Computed values

According to PBEsol, monoclinic (P21/c) ZrO₂ where Y and Ga occupy 6.25% and 6.25% of the cation sites and compensating vacancies occupy 3.12% of the O sites (stress-free, Zr₂₈Y₂Ga₂O₆₂ SQS supercell, one configuration) (remark: not checked against measurements) has a total energy relative to the ferroelectric orthorhombic phase (Pca21) of -34.3 meV per formula unit.

At the a collision-limit estimate on CCSD(T)//PBE0-D3(BJ) level, the gas-phase reaction TaCl4Br → TaCl3Br + Cl (remark: not checked against measurements) shows a log₁₀ of the upper-bound high-pressure-limit rate coefficient in s⁻¹ at 200 °C of -20.4, a log₁₀ of the upper-bound high-pressure-limit rate coefficient in s⁻¹ at 300 °C of -13.8 and a log₁₀ of the upper-bound high-pressure-limit rate coefficient in s⁻¹ at 400 °C of -9.2.

At the r2SCAN level, antipolar orthorhombic (Pbca) Hf0.5Zr0.5O2 with Lu on 6.25% of the cation sites and compensating vacancies on 1.56% of the O sites (stress-free, one quasi-random Hf15Zr15Lu2O63 cell) (remark: not checked against measurements) shows a total energy relative to the ferroelectric orthorhombic phase (Pca21) of -10.1 meV per formula unit.

According to PBE0-D3(BJ)/SMD//B3LYP-D4, the aqueous oxidation of the Si-H bond of Si(OSiH3)3-H (a cluster model of silicon's native oxide) by H2O2 with HCl (3 further explicit waters, etchant at 1 mol/L, its parts already together, an alternative to the lowest path found, one-step oxidation) (remark: this method missed its lab check) has a Gibbs energy of activation at 25 °C taken as the largest increase from the reactants or any preceding minimum of 114.7 kJ mol⁻¹.

At the r2SCAN level, carbon-site silver (Ag(C)) in tungsten carbide (#187) (remark: not checked against measurements) shows a defect formation energy of dissolved Ag, carbon chemical potential from diamond, Ag from its bulk of 10.31 eV.

According to r2SCAN+rVV10, Hf(NEt2)4 adsorbed on TiN(111), with a full layer of O in the places of the next N (molecular adsorption, coverage 0.68 nm⁻²) (remark: an idealized termination; a bond of the surface opens) has a deformation energy of the surface of 1.52 eV, a ΔE_def of the adsorbate of 1.10 eV, an adsorbate-surface interaction energy relative to the deformed fragments of -4.64 eV and a nonlocal dispersion component of E_ads of -1.05 eV.

At the r2SCAN level, a zinc interstitial defect (Znᵢ) in 4H-silicon carbide (4H, q = +2) shows a Zn self-force constant along the softest principal axis of 21.1 eV/Å², an on-site IFC of Zn (intermediate axis) of 21.1 eV/Å² and an on-site IFC of Zn (stiffest axis) of 21.2 eV/Å².

According to LAK on r2SCAN geometries, an O atom (bonded to 1 Ga and 2 Zn; 2.95 Å from the defect) at an O vacancy holding two H (charge 0; as two H on metals; the missing O was bonded to 1 In and 3 Zn; nearest metals Zn at 1.9 Å, In at 2.0 Å, Zn at 2.1 Å, Zn at 2.9 Å and Zn at 3.1 Å) in low-density non-crystalline InGaZnO₄ (mass density 4.75 g/cm³) (remark: such values missed their lab check; a learned potential made the glass) has an oxygen-17 quadrupolar coupling C_Q of 3.86 MHz.